Computed values

The etch step (*O)SiF3 + HF(g) + NH3(g) → *OH + NH3(g) + SiF4(g) (HF breaking the last Si-O back bond, with NH3 as the proton's relay; once the site has reacted with 2 HF) on low-cristobalite SiO2(101) with 4.9 NH2 per square nanometre (A_cell = 1.63 nm²) was studied in transition-state theory on rev-vdW-DF2//r²SCAN+rVV10 (remark: r2SCAN+rVV10 missed its lab check on barriers; the products lie above the transition state; the surface is metastable, as it has a lower form), where its log₁₀ k at 25 °C from an intermediate, k in s⁻¹ equals 4.2, its log₁₀ k at 250 °C from an intermediate, k in s⁻¹ equals 8.2 and its log₁₀ k at 600 °C from an intermediate, k in s⁻¹ equals 10.4.